With r2SCAN, we obtain for FeB-type HfSi (Pnma) a density ρ of 10.14 g/cc, an energy above the convex hull of competing phases of -84 meV per atom, a cohesive energy of 6.37 eV/atom and a total DOS at the Fermi energy of 0.19 per eV per atom. Experiment gives it a density of 10.27 g/cm³ (FeB type).
With r2SCAN, we obtain for the (103) facet of Co2PrGe2 (#139) an Ead (intact CH4, r2SCAN) of -0.16 eV.
Calculations on ScBO3 (C2/c) with r2SCAN yield a theoretical E_gap of 4.8 eV.
Calculations on the (110) facet of Pt2LuCa (#221) with r2SCAN yield a surface energy per unit area of 1.1 J m⁻².
With r2SCAN, we obtain for LiNb2O4 (P-3m1) an average volume per atom of 11 Å³ per atom.
Calculations on CuAlO2–CuGaO2 alloy (50% CuGaO2) doped with Mg to 10^20.7 cm⁻³, grown at 1050 °C, anion share 0.6, copper share 1 and a hydrogen partial pressure of 10^0 bar, with a post-growth anneal at 500 °C with r²SCAN (remark: hydrogen from H2 or its compound with the anion, whichever gives it the lower chemical potential; a lower limit) yield a log10 concentration at the solubility limit (at./cm³) of 21.50.
With r²SCAN+rVV10, we obtain for β-SrNH an average volume per atom of 14 Å³ per atom.
With r²SCAN, against HSE06's band edges, we obtain for P_S in BeZnS2 (#156) a donor ionisation energy (EC − ED) of 4.14 eV, an acceptor ionisation energy (EA − EV) of 0.79 eV and a trap depth of the deepest defect level, relative to the nearest band edge of 0.79 eV.
With r2SCAN, we obtain for ScMnCoSi2 (I-4m2) an enthalpy of formation of -0.6 eV/atom.
Calculations on Sr3Pd2As3 (Cmcm) with r2SCAN yield an average volume per atom of 25 Å³ per atom.
Calculations on Tl2HgSnS4 (I-42m) with HSE06 yield a theoretical smallest direct gap of 1.50 eV.
With r2SCAN, we obtain for v_Se^{×} in NbAgSe3 (#63) (Se-rich) an E_form of 1.4 eV.
With PBEsol, we obtain for the Ti/GaP(110) interface with an interlayer of 1 atomic layers of Si a log₁₀ of the areal density of midgap states of 14.08 per eV and cm² and a work of separation of 3.18 J m⁻².
Calculations on ZrNF (P21/m) with r²SCAN+rVV10 yield a net spin moment of 0.0 μB/atom.
Calculations on Al3InAs4 on Al3GaAs2Sb2 at +0% strain, anion first with LDA (remark: positive if it keeps its carrier in the second material) yield a ΔEv of 0.412 eV and a CBM offset of 0.226 eV.
With r²SCAN+rVV10, we obtain for the (0001) surface of CsCe2N3 (P-3m1) (another cut) (remark: may be polar) a surface energy per unit area of 1.3 J m⁻².